Computed values

[r2SCAN with HSE06 band edges] zinc-blende CdS (space group F-43m), Co on Cd's site (remark: less sure for a partly filled d or f shell; this method missed its lab check): charge-state transition level (+1/0) referenced to the VBM = 0.24 eV, charge-state transition level (+1/0) under the CBM = 1.86 eV
[r2SCAN+rVV10] bulk solid phase of TiO₂ (space group P42/mnm), etch reaction TiO2(s) + 4 Hacac(g) → Ti(acac)4(g) + 2 H2O(g): overall reaction energy per atom removed = 0.70 eV
[HSE06 ΔSCF] orthorhombic Hf0.5Zr0.5O2(100) on amorphous SiO2, Si atom (bonded to 3 O at 1.64 to 1.65 Å and 1 Si at 2.41 Å; 1.4 Å from the defect's centre; 0.8 Å into the amorphous SiO2 from the interface) at an O vacancy (charge 0; 2.1 Å into the amorphous SiO2 from the interface) in a stack (remark: atoms' shifts narrowly missed their lab check; one small model of the interface; the alloy is an ordered stand-in; the frozen core made Si's shifts 12% too large in test molecules): Si 2p binding energy shift relative to the average inside the defect-free amorphous SiO₂ = -1.11 eV
[r2SCAN+rVV10] Ga-substituted Al₀.₆₇Sc₀.₃₃N in the zinc blende structure, with a Ga cation site fraction of 8.33%, zero external stress, random alloy modelled by one Al₂₈Sc₁₆Ga₄N₄₈ SQS (remark: not checked against measurements): energy referenced to the wurtzite polymorph = 96.3 meV per formula unit
[transition-state theory on ωB97M-V//r2SCAN+rVV10] otherwise Cl-covered Si(001)-2×1, reaction C2H2(g) → C2H2* (addition to dangling bonds; one C atom bonds to each site) at the two atoms of one dimer (bare Ge and bare Ge), 2.36 nm² cell (remark: r2SCAN+rVV10 missed its lab check on barriers): log10 of the rate constant in s⁻¹ from the adsorbed state at 800 °C = 10.2, log10 of the rate constant in s⁻¹ from the adsorbed state at 1000 °C = 10.5
[RPBE//rev-vdW-DF2] SiHI* ⟶ SiH* + I* at the Si-terminated (011) facet of IrSi (lattice constants b < a < c) (remark: not checked against measurements): ΔE_rxn (species adsorbed separately) = -0.09 eV
[PBEsol at r2SCAN's lattice] β-trisilicon tetranitride, N antisite on the Si site (NSi), q = +1, point group Cs: average N–N bond length over 4 bonds to the defect N = 1.515 Å
[a collision-limit estimate on CCSD(T)//PBE0-D3(BJ)] gas-phase reaction GaEt3(OH2) → GaEt3 + H2O (remark: not checked against measurements): upper-limit estimate of log10(k∞ / s⁻¹) at T = 200 °C = 12.7
[harmonic transition-state theory on r2SCAN+rVV10//rev-vdW-DF2] Langmuir–Hinshelwood reaction between MoO(NH₂)Cl₄* and H* giving MoO(NH₂)Cl₃* and HCl* on Mo/N-terminated beta-Mo₂N(001) (remark: the same calculation in rev-vdW-DF2 missed its lab check on barriers; a much lower path may exist; only an estimate, as no saddle converged): log10 of the reverse rate constant in s⁻¹ at 300 °C, per site at unit coverages = -2.7
[ωB97M-V/C-PCM//B3LYP-D4] hydrolysis of the Si–H bond of the silicon cluster model Si(SiH₃)₃-H in water, associative route in pure H₂O, 3 explicit waters in addition to the reactants (remark: this method missed its lab check): G(reactant complex) − G(separated reactants) at 25 °C = 28.5 kJ/mol, G_rel of the intermediate (adduct, 25 °C, separated reactants as reference) = 133.8 kJ/mol, ΔG‡ of TS2 measured from the separated reactants at 25 °C (Si–H scission and 2 H transfers) = 155.5 kJ/mol, G(product complex) − G(separated reactants) at 25 °C = -18.9 kJ/mol
[r2SCAN-D4//PBE0-D3(BJ)] gas-phase reaction HfCl(OH)3 → Hf(OH)3 + Cl (remark: not checked against measurements): enthalpy of bond dissociation at 298 K = 514.0 kJ/mol
[optB88-vdW//PBE0-D3(BJ)] gas-phase reaction Cu(dmap)2 → CuH(dmap) + CH3N(CH3)CH2C(CH3)O, dmap: 1-dimethylamino-2-propoxide (remark: not checked against measurements): ΔH_298K of reaction = 179.7 kJ/mol
[DD-RSH-CAM] zincblende zinc telluride, B dopant on a Te site (BTe) (remark: spin-orbit coupling matters here, and is left out): charge-state transition level (-1/-2) referenced to the VBM = 1.29 eV, charge-state transition level (-1/-2) under the CBM = 1.52 eV, charge-state transition level (-2/-3) referenced to the VBM = 2.12 eV, charge-state transition level (-2/-3) under the CBM = 0.69 eV
[LC-ωPBE] C₃-back-bonded Si dangling bond near the polar-face interfaces of nitrided SiO₂ with 4H-SiC, 0.7 Å into the 4H-SiC from interface 1, the Si face, (0001), of 4H-SiC against nitrided SiO2, total charge 0, reaction: Si• + HF → Si-F + H (remark: one path at one site in one model; the products have a lower arrangement; not checked against measurements): ΔEFS vs. DB⁰ + HF(g) = 0.05 eV
[transition-state theory on rev-vdW-DF2//r2SCAN+rVV10] native cobalt oxide, modelled as wurtzite CoO(0001) with 5.7 bridging OH/nm², reaction pyridine → C5H4N* + H* (by C-H scission), 1.40 nm² surface unit cell, gas-phase pressure of 10 Pa (remark: this method missed its lab check on sticking probabilities; a lower path may exist; includes a rearrangement of the surface; other bonds change too; this method nearly closes the oxide's gap): Ea(from adsorbed state, 250 °C) in the Arrhenius rate law = 0.79 eV, log10 of the rate constant from the adsorbed state in s⁻¹ at 250 °C = 5.3, log10 of the one-way (forward) rate per site in s⁻¹ at 250 °C, with no reverse reaction = 2.1
[PBEsol on r2SCAN geometries] interstitial La in a-C:H (36 at.% H), ensemble mean over amorphous models, lowest-energy site in each (remark: not checked against measurements; the glass is a bond-switching model): charge-state transition level (+1/0) referenced to the VBM = 0.88 eV
[DFT-r2SCAN] amorphous indium gallium zinc oxide with an atomic ratio of In:Ga:Zn = 3:1:1, O atom (bonded to 2 In and 2 Zn; 2.50 Å from the defect) at interstitial H (charge -1; as H on metal; nearest metals Zn at 1.6 Å, Zn at 1.7 Å, In at 2.6 Å, In at 2.7 Å and In at 3.5 Å) (remark: not checked against measurements; a learned potential made the glass; usually not the lowest form at this charge; includes a lasting rearrangement of the glass; without the cell's charged background, about 0.2 eV higher per unit of positive charge; with the core hole its sign may differ): ΔEB(O 1s, initial state) with respect to the pristine-film O average = -0.11 eV, O 1s binding energy shift without final-state effects, relative to the same atom in the absence of the defect = 0.14 eV
[rev-vdW-DF2] cyclo-CH₂CH₂CHCHCH adsorbed on Ru(101̄5) (remark: this method missed its lab check): formation energy (reference species: CH₄(g), H₂(g)) = 3.02 eV
[RPBE] CaF2-type cobalt disilicide, Hf dopant on a Co site (HfCo) (remark: not checked against measurements): trace of the relaxation volume tensor = 17.0 Å3, minimum dE_f/dε over defect orientations for biaxial tensile strain in the (001) plane = -415 meV/%, max. slope of formation energy vs. (001) in-plane biaxial tensile strain across orientational variants of the defect = 4 meV/%, strain derivative of the defect formation energy for uniaxial stress along [100] (tensile strain positive), minimum over defect orientations = -128 meV/%, strain derivative of the defect formation energy for uniaxial stress along [100] (tensile strain positive), maximum over defect orientations = 130 meV/%
[DFT-r2SCAN] cubic PtAl (space group P2₁3, cubic), isolated [100] nanowire with a diameter of 0.48 nm, made, 6 atoms/cell, cell formula Al₃Pt₃, 300 K, I ∥ wire axis (remark: not checked against measurements; partly reconstructed from the ideal cut): ballistic conductance = 3.00 G₀, ballistic conductance per unit cross-sectional area = 1.30 ×10¹⁵ S/m², area-normalized ballistic conductance relative to bulk = 6.45, σ/σ_bulk (same constant τ) = 10.9
[rev-vdW-DF2] atomic H adsorbed on Mo(110) precovered with 1.1 PhEt per nm², 1.75 nm² cell, PhEt: ethylbenzene (remark: this method missed its lab check on clean surfaces; the clean surface's cell may differ in width): E_ads − E_ads(clean surface), positive if weaker = 0.01 eV
[DD-RSH-CAM] orthorhombic hafnium(IV) oxide (space group Pca2₁, orthorhombic), Ru interstitial (Ruᵢ) (remark: a lower state may be missing; a further charge may be stable; this method missed its lab check): lowest stable charge state = -2 e
[DFT (LDA)] an antiparallel bilayer of ZrSe2 sliding from AbC AcB to AbC BaC stacking, at +4% biaxial strain, sites lettered from the bottom, anions in capitals (remark: not checked against measurements): lattice constant set equal to that of the correspondingly strained monolayer = 3.858 Å, change in the electrostatic potential discontinuity, top-side minus bottom-side vacuum = -126.6 mV, switchable 2D polarization (half the absolute change in out-of-plane dipole moment per unit area) = 0.561 pC/m, activation energy for interlayer sliding = 12.95 meV per unit cell, areal sliding energy barrier = 1.005 meV Å⁻², maximum lateral force per unit area during interlayer sliding = 229 MPa
[DFT-r2SCAN] oxygen vacancy near the HfO₂/Si(001) interface, interface 2 (bottom Si(001) face against a-HfO₂), d = 5.2 Å into the HfO₂, site bonded to 3 Hf atoms (remark: one site in one model; one charge is only metastable; the glass itself may hold the carrier; the defect moves or rebonds away from this site; a nearby site is lower; a lower structure may be missing; the same calculation in HSE06 missed its lab check): E(+2/+1) − EV, with EV of Si = 1.46 eV, E(+2/0) − EV, with EV of Si = 1.20 eV